Simulation summary

Within ωB97X-D3(BJ), the TS of the protolysis BCl<sub>3</sub>(g) + (CH<sub>3</sub>)<sub>3</sub>CNH<sub>2</sub>(g) → BCl<sub>2</sub>NHC(CH<sub>3</sub>)<sub>3</sub>(g) + HCl(g) (singlet reaction channel) is found to have a magnitude of the imaginary vibrational frequency of 578 cm^-1 and a net Hirshfeld charge on the first reactant moiety of -0.32 e.

The reaction O-SbCl2* + H2O + H2O → O-SbCl(OH)* + HCl + H2O (co-reactant's ligand exchange; following O-H* + SbCl3 → O-SbCl2* + HCl; the grafted Sb is bonded to one O of the surface) on α-cristobalite SiO2(101) with 4.9 single silanols per nm² (1.63 nm² cell) was studied in transition-state theory on RPBE//r2SCAN+rVV10 (remark: r2SCAN+rVV10 missed its lab check on barriers; the products lie above the transition state; the saddle may be that of another motion), where its log k (base 10, s⁻¹) referenced to the adsorbed state, T = 100 °C equals 2.5, its log k (base 10, s⁻¹) referenced to the adsorbed state, T = 200 °C equals 4.4, its log k (base 10, s⁻¹) referenced to the adsorbed state, T = 300 °C equals 5.6 and its log k (base 10, s⁻¹) referenced to the adsorbed state, T = 400 °C equals 6.5.

Within r2SCAN+rVV10 on r2SCAN geometries, the recoil ejection of HfF from the surface of rearranged form of amorphous HfO2 with F, then modified (added HF: 1.7 per nm²) (kick along the outward normal to the group HfF as a whole, which has 4 Hf-F and 1 Hf-O bonds to the surface and whose Hf lies 1.84 Å below the highest atom, 1.19 nm² cell at 0 K) (remark: not checked against measurements; a learned potential made the glass) is found to have an energy to remove a neutral HfF fragment to infinity without any relaxation of 20.59 eV.

Within r2SCAN+rVV10//rev-vdW-DF2, Al(CH3CH(CH2)CH3)2(iPr-amd) adsorbed on Al/Cu-terminated θ-CuAl2(101) (iPr-amd: N,N'-diisopropylacetamidinate) (remark: the same calculation in rev-vdW-DF2 missed its lab check on binding energies) is found to have a free energy of adsorption with harmonic vibrational contributions at 200 °C and 10 Pa of 0.38 eV, a free energy of adsorption with harmonic vibrational contributions at 300 °C and 10 Pa of 0.72 eV and a free energy of adsorption with harmonic vibrational contributions at 400 °C and 10 Pa of 1.05 eV.

wurtzite AlN co-doped with Ca (8.33% of cation sites) and Hf (8.33% of cation sites) ((0001) film with ε<sub>xx</sub> = ε<sub>yy</sub> = +3% in the film plane, one Al<sub>40</sub>Ca<sub>4</sub>Hf<sub>4</sub>N<sub>48</sub> SQS supercell, all dipoles reversed together via the layered hexagonal structure) was studied in r2SCAN+rVV10, where its anion switching displacement relative to the cations (mean) equals 0.990 angstrom and its effective charge of an anion over its travel equals -3.09 e.

NH<sub>2</sub> adsorbed on (110)-oriented, Al/Co-terminated CoAl after prior adsorption of 6.6 AlCl per nm² (cell cross-section 0.91 nm^2) was studied in rev-vdW-DF2, where its net atoms-in-molecules (AIM) charge of the adsorbate equals -0.65 e, its work function change upon adsorption, ΔΦ equals -0.11 eV and its maximum harmonic vibrational wavenumber of the adsorbate equals 3426 cm^-1.

the gas-phase dissociative electron attachment e⁻ + Cu(nacnac)(PF3) → Cu(nacnac) + PF3⁻ (nacnac: N,N'-dimethyl-2,4-pentanediiminato) was studied in r2SCAN-D4//ωB97X-D3(BJ) (remark: not checked against measurements), where its reaction threshold energy from thermochemistry at 0 K equals 1.78 eV.

A surface Ga atom (bonded to 5 O, and to O of the adsorbate; 1.7 Å below the adsorbate-free surface's top heavy atom) beside the adsorbed product of the step O-Sn(NMe2)3* + H2O → O-Sn(NMe2)2(OH)* + HNMe2 (earlier: Sn(NMe2)4 binds at O-H and loses NMe2 as HNMe2) on hydroxylated β-Ga<sub>2</sub>O<sub>3</sub>(010) at a terminal OH coverage of 5.8 nm⁻² and a bridging OH coverage of 5.8 nm⁻² (adsorbed at an areal density of 0.73/nm²) was studied in r2SCAN on r2SCAN+rVV10 geometries (remark: the product may have lower forms), where its ground-state QTAIM charge of Ga equals 2.01 e and its net Bader charge of the core-ionized gallium atom, core-hole charge included equals 2.42 e.

Li on Ga's site next to Zn on Ga's site in wurtzite GaN (P63mc) (net spin 1 μB at charge -2 and 0 μB at charge -3) was studied in r²SCAN (remark: the pair isn't bound at some charges), where its offset ΔQ of the potential energy curve minima for charge states -2 and -3 equals 1.49 amu^½ Å and its maximum displacement of any atom between the q = -2 and q = -3 geometries equals 0.14 angstrom.

An O atom (of a hydroxyl; neighbours Ga at 1.92 Å (which has 4 O), Zn at 2.01 Å (4 O), Zn at 2.28 Å (5 O); H at 1.025 Å; 1.02 Å from the defect) at interstitial H (charge +1; as a hydroxyl; nearest metals Ga at 2.2 Å, Ga at 2.4 Å, Zn at 2.5 Å, Zn at 2.7 Å and Zn at 2.9 Å) in amorphous gallium-zinc oxide (1:2 Ga:Zn) was studied in LAK with a full core hole on r2SCAN geometries (remark: such values missed their lab check; a learned potential made the glass), where its O K-edge absorption onset shift relative to the same atom without the defect equals 1.68 eV and its shift in the center of gravity of the O K-edge absorption relative to the same atom without the defect equals 0.76 eV.

Within BEEF-vdW on rev-vdW-DF2 geometries, an ordered monolayer of the sulfonic acid C4H10O3S (R-SO3H → RSO3* + H*, R = butyl, H* on a surface anion) on unpassivated (10-10) face of wurtzite ZnO (2.39 molecules/nm², 2 per cell) (remark: not checked against measurements) is found to have a monolayer formation energy per molecule from the uncoated substrate and the vapor (negative values favorable) of -2.78 eV.

Within PBEsol, lanthanum and vanadium co-doped tetragonal-phase HfO<sub>2</sub> (P42/nmc), at 9.38% and 9.38% of cation sites, respectively (zero external stress, random alloy modelled by one Hf<sub>26</sub>La<sub>3</sub>V<sub>3</sub>O<sub>64</sub> SQS) (remark: not checked against measurements; the tetragonal cell is distorted, and is tetragonal only on average) is found to have a pseudocubic short-axis length of 5.103 angstrom, a median of the three pseudocubic lattice parameters of 5.131 angstrom and a longest pseudocubic axis of 5.199 angstrom.

An O atom (bonded to 2 In and 1 Ga; 2.54 Å from the defect) at an O vacancy with one H 3.2 Å away (charge -1; as H on metal; the missing O was bonded to 1 In and 2 Ga; the metals nearest to the vacant site are In at 1.7 Å, Ga at 1.7 Å, Ga at 2.2 Å, Ga at 2.6 Å and Ga at 3.5 Å) in amorphous indium-gallium oxide (1:1 In:Ga) was studied in r²SCAN (remark: not checked against measurements; a learned potential made the glass; metals trap two of the electrons, and in HSE06 such forms are almost never as stable as charge +1; includes a lasting rearrangement of the glass; without the cell's charged background, about 0.2 eV higher per unit of positive charge; with the core hole its sign may differ), where its initial-state chemical shift of the O 1s binding energy from its mean in the defect-free film equals 0.03 eV and its ΔE<sub>B</sub>(O 1s, initial state) with respect to the same site in the defect-free cell equals 0.05 eV.

Within PBEsol (partly with r2SCAN force constants) + T-matrix and Boltzmann transport, Co at the In position in ZnInGaO<sub>4</sub> (indium gallium zinc oxide) (R3m) (ordered model, q = +1, 1 unpaired electron(s), no phonon–free-carrier scattering, 1×10²⁰ cm⁻³ defects, direction-averaged) (remark: the same calculation in r2SCAN missed its lab check on dopants that give free carriers; the defect's scattering is probably a little low; leaves out scattering by the defect's spin or reorientation; the change in the bonds probably reaches beyond the atoms calculated; the real, disordered material conducts heat much less well; sensitive to a small gap between the defect's levels) is found to have a lattice thermal conductivity (LTC) at T = 200 K of 32.5 W m⁻¹ K⁻¹, a lattice thermal conductivity (LTC) at T = 400 K of 14.4 W m⁻¹ K⁻¹ and a lattice thermal conductivity (LTC) at T = 600 K of 9.34 W m⁻¹ K⁻¹.

Within LAK ΔSCF on r2SCAN geometries, an O atom (neighbours Zn at 1.99 Å (which has 3 O), Zn at 2.09 Å (5 O), Zn at 2.17 Å (4 O), Zn at 2.21 Å (4 O), In at 2.23 Å (6 O); 2.63 Å from the defect) at an O vacancy holding one H (charge +1; as H on metal; the missing O was bonded to 4 Zn; nearest metals Zn at 1.9 Å, Zn at 1.9 Å, Zn at 2.1 Å, Zn at 2.6 Å and Zn at 3.2 Å) in amorphous In-Zn oxide (In:Zn = 1:5) (remark: not checked against measurements; a learned potential made the glass; without the cell's charged background, about 0.2 eV higher per unit of positive charge) is found to have an O 1s chemical shift in binding energy, referenced to the average of all O sites in the defect-free film of -0.05 eV.

InSb (space group F-43m) doped with 4.5×10²⁰ cm⁻³ Ga occupying 3.12% of the In sublattice (without spin-orbit coupling, r2SCAN+rVV10 cell size and shape kept as before doping, periodically spaced neutral dopants) was studied in LAK on r2SCAN geometries (remark: not checked against measurements), where its calculated host bandgap before doping equals 0.349 eV and its calculated bandgap from the top of the filled bands to the bottom of the empty bands in the doped cell, on the sampled k-mesh equals 0.304 eV.

A C atom (bonded to 3 H and C) of intact adsorbed EtSH on clean Ta(110) surface (adsorbed at an areal density of 0.81/nm²) was studied in r2SCAN on r2SCAN+rVV10 geometries (remark: at best metastable, as a reacted form is lower; a charge-transfer final state, so the main line may lie higher), where its net Bader charge of the core-ionized carbon atom, core-hole charge included equals -1.11 e and its Bader electron gain ΔN of the adsorbate in response to core ionization (overestimates the transferred charge) equals 0.48.

Within PBEsol ΔSCF on r2SCAN+rVV10 geometries, a Si atom (bonded to N and 3 C) of intact adsorbed SiMe3(NMe2) on clean In<sub>0.5</sub>Ga<sub>0.5</sub>As(110) (adsorbed at an areal density of 0.69/nm²) (remark: its lab check passed, but had no case like this; the alloy is an ordered stand-in) is found to have an E<sub>B</sub>(Si 2p3/2) (adsorbate-free surface E<sub>vac</sub> = 0, calibrated to one experimental line) of 106.01 eV.

the reaction Cu(CH3CH(CH2)CH3)* → Cu(CH3C(CH2)CH3)* + H* on Al/Cu-terminated η2-CuAl(001) (axes b < c < a) was studied in rev-vdW-DF2 (remark: the barrier may be too low, as DFT didn't follow the whole path), where its length of the breaking C-H bond in the transition state equals 1.47 angstrom, its absolute value of the transition-state imaginary frequency, frozen slab equals 751 cm^-1, its q<sub>ads</sub>(TS), net Bader charge equals -0.72 e and its zero-point energy correction to the forward activation energy equals -0.13 eV.

C at the F position in rhombohedral aluminum fluoride (under the most favourable growth conditions for the dopant, Δμ_C = 0 eV and Δμ_F = -5.04 eV relative to the elemental phases) was studied in r2SCAN with HSE06 band edges (remark: an unsure finite-size correction; not checked against measurements), where its E<sub>form</sub> at the VBM (q = +5) equals -10.24 eV.

Interstitial Si in BN (F-43m) was studied in HSE06 (remark: a lower state may be missing; the guest may have taken a host atom's site; this method missed its lab check), where its lower limit of the stable charge states equals -1 e.

The Ni interstitial in sellaite (magnesium fluoride) was studied in HSE06 (remark: a lower state may be missing; this method missed its lab check on levels), where its emission bandwidth at 300 K for hole capture by a center of charge +1 equals 0.92 eV.

monoclinic (P21/c) Hf0.5Zr0.5O2 with Al on 3.12% of the cation sites and H on 1.56% of the anion sites (stress-free, one quasi-random Zr16Hf15AlO63H cell) was studied in LDA (remark: not checked against measurements), where its energy referenced to the polar Pca21 structure equals -38.3 meV per formula unit.

A Zn atom (with a share of the trapped electrons; neighbours O at 1.97, 1.98 and 2.06 Å; nearest metal In at 2.60 Å; 1.74 Å from the defect) at an O vacancy (charge 0; the missing O was bonded to 1 In and 2 Zn; nearest metals In at 1.3 Å, Zn at 1.7 Å, Zn at 2.7 Å, Zn at 2.8 Å and Zn at 3.2 Å) in a-InGaZnO (In:Ga:Zn = 5:1:6) was studied in r2SCAN ΔSCF (remark: not checked against measurements; a learned potential made the glass; includes a lasting rearrangement of the glass), where its Zn 2p chemical shift in binding energy, referenced to the average of all Zn sites in the defect-free film equals 0.15 eV.

An N atom (in C4H12N2Ti; bonded to 2 C and Ti; one of 2 alike) of the adsorbed product of the step Ti(NMe2)3* → Ti(NMe2)2* + NMe2* (earlier: Ti(NMe2)4 dissociates at its bond to NMe2) on clean Cu(111) surface (adsorbed at an areal density of 1.14/nm²) was studied in PBEsol ΔSCF on r2SCAN+rVV10 geometries (remark: its lab check passed, but had no case like this; the product may have lower forms; the hole is probably overscreened in this small cell), where its N 1s core-level binding energy relative to E<sub>F</sub> (calibrated against one experimental peak) equals 398.23 eV.

the gas-phase ion-pair formation e⁻ + P(NEt2)2(OH) → P(NEt2)(OH)⁻ + NEt2⁺ (rearranged) + e⁻ was studied in ωB97M-V//ωB97X-D3(BJ) (remark: not checked against measurements), where its reaction threshold energy from thermochemistry at 0 K equals 7.58 eV.

Within RPBE//rev-vdW-DF2, the reaction MoOCl4* → MoOCl3* + Cl* on Mo(321) precovered with 10.8 H per nm² (1.11 nm² cell) (remark: any barrier to entering the layer is left out; the top lies below the separated reactants or products) is found to have a transition-state energy relative to the gas-phase reactant of -2.68 eV.

The band of the antisymmetric deformation of CH3 bonded to N (mixed with the umbrella of CH3 bonded to N; the higher in wavenumber of 2 such; 16 modes per cell) at the reacting site after the step Hf(NMe2)4 → Hf(NMe2)3* + NMe2* on clean Ir(111) surface (supercell cross-section 1.0 nm²) was studied in rev-vdW-DF2 (remark: such values missed their lab check in r2SCAN+rVV10; the product may have lower forms), where its intensity-weighted average harmonic wavenumber equals 1431 cm^-1.

Within LAK ΔSCF on r2SCAN geometries, an O atom (bonded to 3 Al at 1.73 to 1.82 Å; 2.6 Å from the defect's centre; 3.7 Å into the amorphous Al2O3 from the electrode's outer plane) at N on O's site (2.1 Å into the amorphous Al2O3 from the electrode's outer plane) in a stack of metal-insulator-metal stack (amorphous Al<sub>2</sub>O<sub>3</sub>, TiN(001) electrodes) (remark: atoms' shifts narrowly missed their lab check; one small model of the interface; the stack has a lower, rebuilt form; the oxide's binding energies are probably too high) is found to have a Fermi-level-referenced O 1s binding energy (calibrated with one measured line) of 532.46 eV.

Within rev-vdW-DF2 with HSE06 band edges, the Pd interstitial in ordered Hf<sub>0.5</sub>Zr<sub>0.5</sub>O<sub>2</sub> (P-1) (ordered alloy, elemental reference states for all atomic chemical potentials) (remark: a lower state may be missing; not checked against measurements) is found to have a midgap formation energy of 3.54 eV and a preferred defect charge q with the electron chemical potential at mid-gap of 2 e.

near-interface Ga_Hf in an a-HfO<sub>2</sub>/a-InGaZn<sub>4</sub>O<sub>7</sub> stack (within a-HfO<sub>2</sub>, 2.1 Å beyond interface 2, first shell of 8 O) was studied in HSE06 (remark: one site in one model), where its total spin magnetization in charge state -1 equals 0.00 μ_B, its Ga–O bond length, the shortest bond of the Ga atom, in charge state -1 equals 1.839 angstrom and its net atomic charge on the Ga atom from IAO population analysis, charge state -1 equals 1.00 e.

The reaction Si-O + H2S → Si-SH + H-O of one molecule with one Si-O bond in amorphous SiOCN with 11 at.% H (Si<sub>40</sub>O<sub>40</sub>N<sub>18</sub>C<sub>10</sub>H<sub>14</sub> model) (TS for attack on Si with 4 O ligands, at one bond of length 1.63 Å selected for a low transition state, leaving O attached to 2 Si at 156° relative to the bond) was studied in r2SCAN+rVV10 (remark: the glass is a bond-switching model), where its ν<sub>imag</sub> (rest of the glass frozen) equals 106 cm^-1, its Si–O distance (attacked atom to leaving atom) equals 1.85 angstrom, its Si–S distance (attacked atom to the molecule's S) equals 2.49 angstrom, its distance between the S of the molecule and the transferred H equals 1.76 angstrom and its r(leaving O···transferred H) equals 1.11 angstrom.